{"compound": "Ag2Cu3", "space_group": "R-3m", "method": "HSE06", "remark": "doubtful: it includes the strain energy of another functional's geometry", "E_f [eV atom⁻¹]": 0.17}
{"compound": "AuGaSSe", "space_group": "I212121", "method": "LDA", "volume [Å³/atom]": 22.0}
{"compound": "Ga4SeS3Te2", "space_group": "Cm", "method": "HSE06", "calculated E_gap [eV]": 2.90}
{"compound": "MgZn3S2Se2", "space_group": "R3m", "system": "+1% uniaxial strain along [0001]", "method": "r²SCAN", "average transverse strain [%]": -0.248}
{"compound": "rhombohedral Ir4P4Te3S", "space_group": "R3", "system": "-1.5% biaxial strain in the (0001) plane", "method": "r²SCAN+D3(BJ)", "volume [Å³/atom]": 17.3}
{"compound": "tetragonal strontium indium nitride (SrInN)", "space_group": "P4/nmm", "method": "rev-vdW-DF2", "volume [Å³/atom]": 21.2}
{"compound": "tetragonal intermetallic MnRuNiGa", "space_group": "I-4m2", "method": "r²SCAN+rVV10", "volume [Å³/atom]": 12.6}
{"compound": "Tl2GaAl2N5", "space_group": "I-4m2", "method": "PET-OMAD-S+D3(BJ) (machine-learned potential)", "remark": "without LO-TO splitting", "highest-frequency Γ mode without LO–TO splitting [cm^-1]": 687}
{"compound": "tetragonal lanthanum nickel phosphide (LaNi2P2)", "space_group": "I4/mmm", "system": "+1% biaxial strain in the (001) plane", "method": "r²SCAN+SOC", "density of states within about 0.2 eV of the Fermi energy [states/eV per atom]": 0.379, "ΔE vs. the undeformed cell [meV per atom]": 2.080, "avg. in-plane stress (+ = tension) [GPa]": 2.168}
{"compound": "monoclinic barium tin sulfide (BaSnS2)", "space_group": "Pm", "method": "PBEsol", "electron band mass [mₑ]": 0.31}
{"compound": "NiB", "space_group": "Cmcm", "system": "-1.5% uniaxial strain along [010]", "method": "MACE-MPA-0 (machine-learned potential)", "remark": "without LO-TO splitting", "highest-frequency Γ mode without LO–TO splitting [cm^-1]": 706}
{"compound": "monoclinic gold tin lead antimonide (Au4SnPbSb4)", "space_group": "C2/m", "method": "r²SCAN", "E_f [eV atom⁻¹]": -0.03}